DFT results

Substitutional scandium on the aluminum site (6-fold site) in theta-Al₂O₃ (site fraction 1/24) was studied in r²SCAN, where its energy of substitution equals -0.87 eV.
Substitutional manganese on the ruthenium site in Ru₄YLa (F-43m) (site fraction 1/16) was studied in N12 (remark: doubtful: it includes the strain energy of another functional's geometry), where its energy of substitution equals 0.01 eV.
Within HSE, Bi substituting for Te (site 3 of 4) in Nb2MoSe2Te4 (P3m1) (1 in 16) (remark: doubtful: it includes the strain energy of another functional's geometry) is found to have an energy of substitution of 0.93 eV.
Substitutional antimony on the silicon site in ordered Sn₀.₅Ge₀.₂₅Si₀.₂₅ (P-6m2) (site fraction 1/8) was studied in GGA-PBEsol (remark: doubtful), where its energy of substitution equals 0.29 eV.